Calculated properties

SiO2(101) (α-cristobalite, 4.9 single silanols/nm²), band of the bend of OH bonded to Si (mixed with the Si-O stretch of OH bonded to Si; motion of the slab's own bonds; the 3rd highest in wavenumber of 3 such; one mode per cell) at the reacting site after the step O-Ru(C5H5)(CO)2* + H2O → O-Ru(OH)(CO)2* + CpH (earlier: RuCpEt(CO)2 binds at O-H and loses Et as C2H6), cell covering 1.6 square nanometres by PBEsol (remark: not checked against measurements; the product may have lower forms) => surface-normal component of the infrared intensity per cell 35 km/mol